Computed values

- monoclinic hafnium(IV) oxide [P2$_1$/c, #14], vanadium-for-Hf substitution, net spin 0 μB at charge +1 and 1 μB at charge 0: HSE06 (remark: such barriers missed their lab check, and real ones can be far lower) Marcus barrier for electron capture in charge state +1 2.07 eV
- 4H-carborundum, N interstitial, net spin 0 μB at charge +1 and 1 μB at charge 0: HISS (remark: such barriers missed their lab check, and real ones can be far lower) Marcus barrier for electron capture in charge state +1 1.98 eV, hole capture barrier E$_b$ (classical, CCD, initial charge state q = 0) 0.22 eV, Marcus hole-capture barrier, q = 0 0.17 eV
- diamond cubic Si [Fd-3m], interstitial Cu, net spin 0 μB at charge +1 and 1 μB at charge 0: DD-r²SCAN (remark: such barriers missed their lab check, and real ones can be far lower) Marcus barrier for electron capture in charge state +1 0.88 eV
- beta-trisilicon tetranitride, defect pair of a Ge-for-Si substitution and a N vacancy, on the N site with 3 Si neighbours at a mean 1.73 Å, net spin 0 μB at charge +1 and 1 μB at charge 0, in a metastable form at charge +1: HISS (remark: such barriers missed their lab check, and real ones can be far lower) Marcus barrier for electron capture in charge state +1 0.97 eV, hole capture barrier E$_b$ (classical, CCD, initial charge state q = 0) 1.70 eV, Marcus hole-capture barrier, q = 0 0.73 eV
- alpha-quartz silicon(IV) oxide [P3$_2$21, #154], Ir interstitial, net spin 0 μB at charge -1 and 1 μB at charge -2, in a metastable form at charge -2: DD-r²SCAN (remark: one vibration describes it poorly; the carrier changes its orbital on the way; from an extrapolated curve; such barriers missed their lab check, and real ones can be far lower) Marcus barrier for electron capture in charge state -1 0.21 eV
- beta-Ga2O3 [C2/m], vacancy of Ga, on the Ga site with 4 O neighbours at a mean 1.84 Å, net spin 2 μB at charge +1 and 1 μB at charge 0: HISS (remark: the same atoms are lower as another defect; one charge is never the lowest (negative U); such barriers missed their lab check, and real ones can be far lower) Marcus barrier for electron capture in charge state +1 0.39 eV
- α-gallium mononitride, W interstitial, net spin 2 μB at charge +2 and 1 μB at charge +1, in a metastable form at charge +1: DD-r²SCAN (remark: such barriers missed their lab check, and real ones can be far lower) Marcus barrier for electron capture in charge state +2 0.00 eV